3C-SiC [F-43m], P on Si's site next to a vacancy of C, 3C polytype, charge +2, spin 1/2, about C3v symmetry / DFT-HSE06 / spin population summed over all C atoms: 0.32 electrons / spin population summed over all P atoms: 0.34 electrons / spin population summed over all Si atoms: 0.34 electrons
carbon (C) [#227], germanium-vacancy complex (V_C–Ge_C), charge 0, spin 1, about D3d symmetry / r2SCAN on HSE06 geometries / spin population summed over all C atoms: 2.02 electrons / spin population summed over all Ge atoms: -0.02 electrons